We ran PET-OMAD-S (machine-learned potential) on the tin silicide SnSi5 (I-4m2) and found that its E_form is 0.1 eV/atom.
When hexagonal ReB2 is calculated with PET-OMat-S (machine-learned potential), the E_form is -0.4 eV/atom.
When the barium copper selenide BaCu2Se2 (I4/mmm) is calculated with PW91, the E_form is -0.9 eV/atom.
We ran r2SCAN on AsAlNP (Pmm2) and found that its E_form is -0.1 eV/atom.
We ran optB88-vdW on the rubidium bismuth sulfide RbBiS2 (R-3m) and found that its E_form is -1.0 eV/atom.
We ran PBEsol on the hafnium vanadium niobium nitride HfVNbN3 (I4mm) (remark: not the ground state; doubtful) and found that its E_form is -1.4 eV/atom.
We ran MACE-MPA-0 (machine-learned potential) on the Nb-W compound NbW7 (Im-3m) and found that its E_form is 0.0 eV/atom.
We ran PBEsol on the strontium aluminum silicide Sr3Al2Si2 (Immm) and found that its E_form is -0.4 eV/atom.
We ran PET-OMAD-S (machine-learned potential) on the lutetium ruthenium silicide LuRu2Si2 (I4/mmm) and found that its E_form is -0.9 eV/atom.
We ran AM05 on InAl2AsSb2 (I-4m2) (remark: doubtful: it includes the strain energy of another functional's geometry) and found that its E_form is -0.2 eV/atom.
We ran PBEsol on Mg8PbGe3 (Pm-3m) and found that its E_form is -0.2 eV/atom.
We ran LDA on RuNbCN (R3m) and found that its E_form is -0.4 eV/atom.
When the Zn-Pt compound ZnPt (Pm-3m) is calculated with MACE-MPA-0 (machine-learned potential), the E_form is -0.5 eV/atom.
When MgCdZnS3 (P3m1) is calculated with PBEsol, the E_form is -0.9 eV/atom.
We ran MACE-MPA-0 (machine-learned potential) on the tantalum titanium carbide Ta2TiC3 (I4/mmm) and found that its E_form is -0.8 eV/atom.
We ran PET-OMAD-S (machine-learned potential) on Y4Sb3P (Pm-3m) and found that its E_form is -1.3 eV/atom.